DFT results

## GaN (wurtzite), monodomain (0001) layer at a biaxial strain of +2%
r2SCAN results
remark: not checked against measurements
C11: 326 GPa
C12: 102 GPa
C13: 87 GPa
C33: 359 GPa
C44: 100 GPa

## polar orthorhombic (Pca21) HfO2 with Sc on 12.5% of the cation sites and compensating vacancies on 3.12% of the O sites, (001) film at +2% biaxial strain, one quasi-random Hf28Sc4O62 cell, single domain, axis 1 the long one and 3 along the polarization as counted from fluorite
r2SCAN results
remark: not checked against measurements
C11: 229 GPa
C22: 354 GPa
C33: 354 GPa
C23: 105 GPa
C13: 64 GPa
C12: 64 GPa

## wz-GaN:Ca,Zr with 8.33% Ca and 8.33% Zr as percentages of all cation sites, (0001)-oriented film at 0% biaxial strain, single Ga40Ca4Zr4N48 special quasirandom structure, monodomain
r2SCAN results
remark: not checked against measurements
C11: 294 GPa
C12: 129 GPa
C13: 106 GPa
C33: 294 GPa
C44: 79 GPa